wurtzite aluminum nitride (P63mc), Co on the Al site (Co_Al), charge state +1, 5 unpaired electrons / PBEsol / Co–N distance to the 3 nearest N neighbors 1.89 Å / k_stretch(Co–N) for the 3 nearest N atoms 8.6 eV/Å² / d(Co–N) for the 4th nearest N atom 1.90 Å / k_stretch(Co–N) for the 4th nearest N 7.7 eV/Å²